DFT results

perovskite BaTiO3 with 1 In for Ti and 1 Nb for Ti in 8 formula units, lowest arrangement found, stress-free, space group Cm, pseudocubic axes a ≤ b ≤ c by PBEsol on r²SCAN+rVV10 geometries (remark: not checked against measurements) => average niobium Born charge along a 7.88 e, mean Born effective charge Z*bb of Nb 7.88 e, mean Nb Born charge Z* parallel to the c axis 6.61 e, average indium Born charge along a 4.23 e, mean Born effective charge Z*bb of In 4.23 e, mean In Born charge Z* parallel to the c axis 4.25 e